Simulation summary

When zinc silicon nitride (ZnSiN$_{2}$) in R3m (under biaxial strain of +0.8% in the (0001) plane) is calculated with PBE0@PBE, the calculated bandgap is 2.6 eV.
In experiments on unstrained Ag (phase not stated), the band gap is 0 eV (a metal, no gap). When hcp metallic silver in P6$_{3}$/mmc (+3% equibiaxial strain in (0001), other strain components zero) is calculated with PBEsol, the calculated bandgap is 0.0 eV.